Calculated properties

| compound | space group | method | remark | E_f [eV/atom] |
|---|---|---|---|---|
| CuCrTiS4 | Imma | BLYP | doubtful: it includes the strain energy of another functional's geometry | -0.94 |
| tetragonal lanthanum bismuth oxide La2BiO2 | I4/mmm | r²SCAN | doubtful: it includes the strain energy of another functional's geometry | -2.98 |
| trigonal Au2CuSn3 intermetallic | P-31m | PET-OMat-S (machine-learned potential) | - | -0.15 |
| hexagonal In3Sr intermetallic | P63/mmc | GGA-PBEsol | - | -0.37 |
| tetragonal yttrium scandium nitride YSc4N5 | I4/m | LDA | doubtful: it includes the strain energy of another functional's geometry | -2.30 |
| tetragonal titanium niobium nitride Ti2NbN3 | I4/mmm | GGA-PBEsol | - | -1.70 |
| SnSi2C3 | Imm2 | LDA | - | 0.63 |
| orthorhombic titanium tantalum vanadium silicide Ti2TaVSi8 | C222 | GGA-PBEsol | - | -0.62 |
| YTh3N4 | Pm-3m | LDA | - | -1.94 |
| orthorhombic ordered Cd0.25Hg0.75Br2 | Pmm2 | LDA | - | -0.83 |
| trigonal YGe2SbTe5 | P3m1 | rVV10 | - | -0.46 |
| monoclinic tin platinum selenide SnPt2Se6 | C2/m | PET-OMAD-S (machine-learned potential) | doubtful: it includes the strain energy of another functional's geometry | -0.41 |
| tetragonal PtAgIrAu3 intermetallic | P4mm | WC | doubtful: it includes the strain energy of another functional's geometry | 0.12 |
| monoclinic hafnium platinum sulfide HfPtS4 | P2/m | PBE+D3(BJ) | - | -0.99 |
| monoclinic HfSnGe2Si2N8 | Pm | GGA-PBE | doubtful | -0.51 |
| trigonal lanthanum yttrium oxide (LaYO3) | P-3m1 | GGA-PBE | doubtful: it includes the strain energy of another functional's geometry | -3.38 |